Simulation summary

TiSi2-type Ge2Ti, (001) slab, 6.5-Å-thick slab by GGA-PBEsol → near-Fermi-level density of states (DOS, window half-width ≈ 0.2 eV) 1.052 states/eV per atom
cubic AuGe2 in Fm-3m, cubic, (311) slab, 9.3-Å-thick slab by MS2 → near-Fermi-level density of states (DOS, window half-width ≈ 0.2 eV) 0.331 states/eV per atom